Computed values

When an O atom (bonded to 2 In and 2 Zn at 1.95 to 2.24 Å) in amorphous In-Ga-Zn oxide (In:Ga:Zn = 2:1:3) (defect-free, quenched sample 3) is calculated with HSE06 on r2SCAN geometries (remark: such values missed their lab check; a learned potential made the glass), the ¹⁷O quadrupole coupling C_Q (eQV_zz/h) is 2.24 MHz. When an O atom (bonded to 3 Ga; 2.81 Å from the defect) at an O vacancy (charge 0; the missing O was bonded to 2 Ga and 1 Zn; nearest metals Zn at 1.6 Å, Ga at 1.7 Å, Ga at 1.7 Å, Ga at 3.2 Å and Ga at 3.7 Å) in non-crystalline Ga-Zn oxide of metal composition Ga:Zn = 5:1 is calculated with r2SCAN meta-GGA (remark: such values missed their lab check; a learned potential made the glass), the ¹⁷O quadrupole coupling C_Q (eQV_zz/h) is 4.72 MHz and the quadrupolar asymmetry parameter ηQ is 0.65. When an O atom (bonded to 1 Ga and 3 Zn at 1.87 to 2.13 Å) in non-crystalline Ga-Zn oxide of metal composition Ga:Zn = 1:1 (no defects, quench #5) is calculated with HSE06 on r2SCAN geometries (remark: such values missed their lab check; a learned potential made the glass), the ¹⁷O quadrupole coupling C_Q (eQV_zz/h) is -3.94 MHz. We ran HSE06 on r2SCAN geometries on an O atom (bonded to 2 In and 1 Ga; 3.34 Å from the defect) (the lower in coupling of 2 such) at an O vacancy with one H 3.4 Å away (charge -1; as H on metal; the missing O was bonded to 3 In and 1 Ga; the metals nearest to the vacant site are In at 1.5 Å, In at 2.0 Å, Ga at 2.2 Å, In at 3.3 Å and Ga at 3.6 Å) in non-crystalline In-Ga oxide of metal composition In:Ga = 1:1 (remark: such values missed their lab check; a learned potential made the glass; metals trap two of the electrons, and in HSE06 such forms are almost never as stable as charge +1) and found that its ¹⁷O quadrupole coupling C_Q (eQV_zz/h) is -4.61 MHz. When an O atom (bonded to 2 In, 1 Ga and 1 Zn; 3.52 Å from the defect) at an O vacancy holding one H (charge -1; as H on metal; the missing O was bonded to 2 In and 2 Ga; nearest metals Ga at 1.7 Å, Ga at 1.9 Å, In at 2.9 Å, In at 3.4 Å and In at 3.4 Å) in In-Ga-Zn oxide (amorphous, 3:2:1 metal atomic ratio) is calculated with r2SCAN meta-GGA (remark: such values missed their lab check; a learned potential made the glass; it may ionize in a larger cell; metals trap two of the electrons, and in HSE06 such forms are almost never as stable as charge +1; includes a lasting rearrangement of the glass), the ¹⁷O quadrupole coupling C_Q (eQV_zz/h) is 2.61 MHz and the quadrupolar asymmetry parameter ηQ is 0.87. When an O atom (neighbours Zn at 2.05 Å (which has 4 O), In at 2.21 Å (5 O), In at 2.22 Å (5 O), In at 2.27 Å (5 O); 1.64 Å from the defect) at an O vacancy (charge +2; the missing O was bonded to 2 In and 1 Zn; nearest metals Zn at 1.9 Å, In at 2.2 Å, In at 2.3 Å, In at 3.2 Å and In at 3.5 Å) in amorphous In-Ga-Zn oxide (In:Ga:Zn = 10:1:1) is calculated with HSE06 on r2SCAN geometries (remark: such values missed their lab check; a learned potential made the glass), the ¹⁷O quadrupole coupling C_Q (eQV_zz/h) is -2.23 MHz and the quadrupolar asymmetry parameter ηQ is 0.52. When an O atom (bonded to 4 In; 2.91 Å from the defect) at an O vacancy (charge 0; the missing O was bonded to 3 In; nearest metals In at 2.3 Å, In at 2.3 Å, In at 2.4 Å, In at 2.8 Å and In at 3.2 Å) in non-crystalline In-Zn oxide of metal composition In:Zn = 5:1 is calculated with LAK on r2SCAN geometries (remark: such values missed their lab check; a learned potential made the glass), the ¹⁷O quadrupole coupling C_Q (eQV_zz/h) is 2.40 MHz. We ran HSE06 on r2SCAN geometries on an O atom (bonded to 3 In; 3.08 Å from the defect) at an O vacancy with one H 4.4 Å away (charge +1; as H on metal; the missing O was bonded to 1 In and 2 Ga; the metals nearest to the vacant site are Ga at 2.1 Å, Ga at 2.5 Å, In at 2.7 Å, In at 3.1 Å and Ga at 3.2 Å) in non-crystalline In-Ga oxide of metal composition In:Ga = 2:1 (remark: such values missed their lab check; a learned potential made the glass) and found that its ¹⁷O quadrupole coupling C_Q (eQV_zz/h) is -2.44 MHz.